Compound & Symmetry & Case & Functional & Surface energy [J/m²] \\
\hline
MgSc2S4 & Fd-3m & (311) surface & r²SCAN & 0.81 \\
La$_{2}$C$_{3}$ & I$\bar{4}$3d & (411) slab & r²SCAN & 0.91 \\
AlNa$_{2}$KF$_{6}$ & R3 & (10$\bar{1}$1) slab & r²SCAN & 0.54 \\
Ir$_{4}$Sb$_{9}$As$_{3}$ & R3 & (10$\bar{1}$1) slab & r²SCAN & 1.13 \\